At the DD-RSH-CAM level, rhombohedral BaMgTe2 (No. 160) shows a computed energy gap of 2.34 eV.

According to HSE06, tetragonal YInSc2Te2 (No. 99) has an atomic volume of 26.5 Å³/atom.

According to DD-RSH-CAM, orthorhombic Ca2HgF6 (No. 71) (-2.4% (001) biaxial strain) has a computed lowest direct band-gap energy E_dir of 8.519 eV.

According to HSE06, cubic magnesium peroxide (No. 205) has an atomic volume of 9.4 Å³/atom.